At the r²SCAN level, Al3InP2As2 [Amm2] (uniaxially strained by +3.6% along [100]) shows an energy relative to the unstrained structure of 10.05 meV/atom and a tension-positive uniaxial stress of 3.862 GPa.

At the PET-OMAD-S+D3(BJ) (machine-learned potential) level, β-HgS [F-43m] ((001)-plane biaxial strain: +3%, cell clamped out of plane) shows an energy relative to the unstrained structure of 16.85 meV/atom and an average of the two in-plane principal stresses (tension taken as positive) of 3.407 GPa.

At the LDA level, CoLaH6 [R-3m] ((0001)-plane biaxial strain: -1.5%, cell clamped out of plane) shows an energy relative to the unstrained structure of 2.460 meV/atom and an average of the two in-plane principal stresses (tension taken as positive) of -3.453 GPa.

At the r²SCAN+D4 level, CdLiNaO2 [P3m1] ((11-20) plane strained biaxially by +1.5%) shows an energy relative to the unstrained structure of 2.180 meV/atom and an average of the two in-plane principal stresses (tension taken as positive) of 1.870 GPa.